Computed values

DD-RSH-CAM predicts that a missing Te atom in SrSnTeO6 (P312) has an E(-/2-) - E_VBM of 4.51 eV, an E_CBM - E(-/2-) of 2.13 eV, an E(2-/3-) - E_VBM of 5.16 eV, an E_CBM - E(2-/3-) of 1.48 eV, an E(3-/6-) - E_VBM of 6.43 eV and an E_CBM - E(3-/6-) of 0.21 eV. r2SCAN with HSE06 band edges gives a Li substitutional on Sr in SrCuAs (P6_3/mmc) an E(0/-) - E_VBM of 0.01 eV and an E_CBM - E(0/-) of 0.53 eV. r2SCAN+rVV10 predicts that paired As-on-Si and Si-on-As antisites in orthorhombic silicon diarsenide (Pbam) (charge: 0) has a site-exchange energy for two neighboring atoms of 1.27 eV. r2SCAN gives a (10-11)-oriented CaZn3(CO3)4 surface (R32) (terminated by 2 O, with Zn beneath, from the bulk band edges) an electron affinity of 2.53 eV.